First-principles data

Formula  Case  Functional  Remark  Result
isolated neutral Be–Cr atom pair  lowest electronic state found, relative to the separate atoms  scalar-relativistic Hartree-Fock  not checked against measurements  V(r = 0.07 Å) 12045.4 eV; V(r = 0.1 Å) 7101.0 eV; V(r = 0.125 Å) 4992.5 eV; V(r = 0.15 Å) 3688.3 eV; V(r = 0.2 Å) 2183.4 eV; V(r = 0.25 Å) 1371.3 eV
gas-phase reaction Li(OiPr) → LiH + Me2CO  -  r2SCAN-D4//ωB97M-V  not checked against measurements; the saddle lies below the separated products  ΔH^‡(298 K), single step 106.5 kJ mol⁻¹
wurtzite Al0.67Sc0.33N with Zn on 4.17% of the cation sites and O on 4.17% of the anion sites  stress-free, one quasi-random Al30Sc16Zn2N46O2 cell  DFT (LDA)  the same calculation in HSE06 missed its lab check  calculated bandgap energy (counting any defect levels) 2.81 eV
a-GeO2  reaction Ge-O + HF → Ge-F + H-O of one molecule with one Ge-O bond, at one 1.76 Å bond picked as typical, with the attacked Ge bonded to O at 1.74, O at 1.76, O at 1.76 and O at 1.77 Å, and the leaving O to 2 Ge at an angle of 126° to the bond  PBE0-D3(BJ) on r2SCAN+rVV10 geometries  barely checked against measurements; a learned potential made the glass; probably about 0.2 eV too low, to judge by coupled cluster on molecules; the attacked bond doesn't fully break  barrier height ΔE‡ relative to the infinitely separated molecule and glass 0.62 eV; activation energy relative to the molecule's lowest-energy state next to the bond 0.94 eV